CrV$_2$MoN$_4$ (P$\bar{3}$m1, #164) by DFT (LDA) → calculated band gap 0.00 eV
Os2Fe4GaSn (Amm2), -1.2% biaxial strain in the (010) plane by DFT-PBEsol → largest Os–ligand distance in the first coordination shell 2.796 Å, strain perpendicular to the (010) plane 1.221 %
InVF6 (Fm-3m) by DFT-r2SCAN → mass per unit volume 3.612 g cm⁻³, mean NN distance 1.953 Å, lattice parameter a 8.013 Å, mean distance d$_{avg}$ of the 6 nearest atoms from the In site 2.070 Å
InCoSb (F$\bar{4}$3m, #216) by DFT-PBEsol → E$_{form}$ -0.04 eV atom⁻¹